Calculated properties

- Ru (No. 194), atomic oxygen adsorbed on the (0001) surface, close-packed B step with a triangular microfacet, on unreconstructed stepped (01-19) with terraces averaging 10.5 Å wide between alternating A- and B-type steps, one O every 8.1 Å along the step: RPBE on rescaled PBEsol geometries (remark: not checked against measurements) E_terrace − E_step (total energies at the most stable site of each kind, positive if the step is preferred) 0.19 eV, ΔE_step per unit step length (O, terrace → step) -24 meV/Å, log10 of the step-to-terrace site occupancy ratio (most stable site of each, dilute Boltzmann estimate at 25 °C) 3.3, log10 of the step-to-terrace site occupancy ratio (most stable site of each, dilute Boltzmann estimate at 200 °C) 2.1, log10 of the step-to-terrace site occupancy ratio (most stable site of each, dilute Boltzmann estimate at 400 °C) 1.4
- Cu (No. 225), atomic chlorine adsorbed on the (111) surface, (332) vicinal, no reconstruction, step B (close-packed, triangular microfacet), 11.7 Å terraces, 1 Cl/7.6 Å of step: r2SCAN+rVV10 on rescaled PBEsol geometries (remark: not checked against measurements) E_terrace − E_step (total energies at the most stable site of each kind, positive if the step is preferred) 0.27 eV, ΔE_step per unit step length (Cl, terrace → step) -36 meV/Å, log10 of the step-to-terrace site occupancy ratio (most stable site of each, dilute Boltzmann estimate at 25 °C) 4.6, log10 of the step-to-terrace site occupancy ratio (most stable site of each, dilute Boltzmann estimate at 200 °C) 2.9, log10 of the step-to-terrace site occupancy ratio (most stable site of each, dilute Boltzmann estimate at 400 °C) 2.1